compound	symmetry	case	functional	result
TiAlN₂	I4₁/amd	O trapped at a vacancy of N, O coordinated by 3 Al and 3 Ti	DFT (r2SCAN)	shortest oxygen-aluminum distance 1.97 Å; shortest oxygen-titanium distance 2.16 Å; O–vacancy distance (vacancy on the nearest ideal N site) 0.04 Å
interstitial O at the Σ5 (310)[001] symmetric tilt grain boundary in CsCl-type RuAl	-	3.55 solute atoms per nm²	DFT (r2SCAN)	shortest oxygen-aluminum distance 1.77 Å; net atomic charge of the O solute from Bader analysis -1.75 e; change in grain boundary normal expansion with respect to the clean boundary 0.21 Å
TiAl₃	I4/mmm	O trapped at a vacancy of Al, lowest-energy Al site, O coordinated by 2 Al and 2 Ti	DFT (r2SCAN)	shortest oxygen-aluminum distance 1.94 Å; shortest oxygen-titanium distance 1.98 Å; shortest distance from O to the ideal lattice position of a remaining Al atom 1.86 Å; shortest O–V_Al distance 2.0 Å
ScAl	Pm3̄m	migration of the O interstitial, O surrounded by 1 Al and 2 Sc at the rate-determining saddle point for three-dimensional diffusion	DFT (r2SCAN)	shortest oxygen-aluminum distance 1.76 Å; shortest oxygen-scandium distance 2.01 Å; separation of the oxygen atom from the closest ideal O-neighboring aluminum lattice site 1.38 Å; O jump distance 2.38 Å